First-principles data

## Ca2Pt4AlSi3 (space group P-4m2)
r2SCAN meta-GGA results
ΔHf: -1.05 eV/atom

## NpS3 (neptunium trisulfide) (space group P2_1/m, no. 11)
r²SCAN+rVV10 results
ΔHf: -1.42 eV/atom

## Ca2Rh3AlSi4 (space group P-4m2)
r2SCAN meta-GGA results
ΔHf: -0.80 eV/atom

## In5Rh2Sc4 (space group P2/m, no. 10)
r2SCAN meta-GGA results
ΔHf: -0.68 eV/atom

## Na4Si2Te5 (space group P-1, no. 2)
r²SCAN+rVV10 results
ΔHf: -0.73 eV/atom

## MoK2CsS4 (space group Fmm2, no. 42)
r²SCAN+rVV10 results
ΔHf: -1.16 eV/atom

## In5MgLa (space group P4/mmm, no. 123)
r2SCAN meta-GGA results
ΔHf: -0.35 eV/atom

## Ti5MoBi2 (space group I4/mmm)
r2SCAN meta-GGA results
ΔHf: -0.13 eV/atom

## BiPd2F8 (space group C2/m)
r²SCAN+rVV10 results
ΔHf: -1.79 eV/atom

## PtGdSi (space group I4_1md, no. 109)
r2SCAN meta-GGA results
ΔHf: -1.23 eV/atom

## AlRb3Sb2 (space group Ibam, no. 72)
r²SCAN+rVV10 results
ΔHf: -0.55 eV/atom

## Sr2ZnIn (space group P4/mmm)
r2SCAN meta-GGA results
ΔHf: -0.36 eV/atom

## Ba3CaCo2O8 (space group P-3m1)
r²SCAN+U results
ΔHf: -2.27 eV/atom

## SrSeBr (space group Cmce)
r²SCAN+rVV10 results
ΔHf: -1.96 eV/atom

## Zn6Pt2Mg (space group C2/m, no. 12)
r2SCAN meta-GGA results
ΔHf: -0.42 eV/atom

## Co8LaCa3P8 (space group P4/mmm, no. 123)
r2SCAN meta-GGA results
ΔHf: -0.90 eV/atom

## In3AgSc4 (space group P4/mmm, no. 123)
r2SCAN meta-GGA results
ΔHf: -0.47 eV/atom

## FeFr3Cl5 (space group I4/mcm, no. 140)
r²SCAN+U+rVV10 results
ΔHf: -1.92 eV/atom

## ThPr2Cs2Te6 (space group C2/m, no. 12)
r²SCAN+rVV10 results
ΔHf: -1.61 eV/atom

## Ca2MgCu3As4 (space group P-4m2)
r2SCAN meta-GGA results
ΔHf: -0.67 eV/atom

## NpSc2Cs3Te6 (space group C2/m, no. 12)
r²SCAN+rVV10 results
ΔHf: -1.46 eV/atom

## PtK2SeS (space group Imm2, no. 44)
r²SCAN+rVV10 results
ΔHf: -1.08 eV/atom

## Rh2CoMgC (space group P4/mmm, no. 123)
r2SCAN meta-GGA results
ΔHf: -0.19 eV/atom

## Mg2RuGa3 (space group R-3m)
r2SCAN meta-GGA results
ΔHf: -0.32 eV/atom

## VBi3Na4Se8 (space group R-3m, no. 166)
r²SCAN+rVV10 results
ΔHf: -0.90 eV/atom

## NaBaYCl6 (space group P-31c)
r²SCAN+rVV10 results
ΔHf: -2.65 eV/atom

## Rh2MnMg (space group P4/mmm, no. 123)
r2SCAN meta-GGA results
ΔHf: -0.47 eV/atom

## FeV3 (space group Pm-3n, no. 223)
r2SCAN meta-GGA results
ΔHf: -0.07 eV/atom

## SnBeCl4 (space group Pmn2_1, no. 31)
r²SCAN+rVV10 results
ΔHf: -1.42 eV/atom

## Tl2MnSiPo4 (space group I-42m, no. 121)
r²SCAN+rVV10 results
ΔHf: -0.17 eV/atom

## GaCa2Si (space group Amm2, no. 38)
r2SCAN meta-GGA results
ΔHf: -0.60 eV/atom

## Ni7HfAs2 (space group I4/mmm, no. 139)
r2SCAN meta-GGA results
ΔHf: -0.32 eV/atom